{"compound": "Ba2MnPd2", "space_group": "P-3m1, trigonal", "method": "r²SCAN+rVV10", "formation energy [eV/atom]": -0.41}
{"compound": "Ba16ThSn15O48", "space_group": "Fm-3m, cubic", "method": "B3LYP", "formation energy [eV/atom]": -2.37}
{"compound": "CaSb6O4(PO4)4", "space_group": "P-1", "method": "r²SCAN", "formation energy [eV/atom]": -2.04}
{"compound": "MgSi2O5", "space_group": "Pbam", "method": "r²SCAN", "formation energy [eV/atom]": -3.00}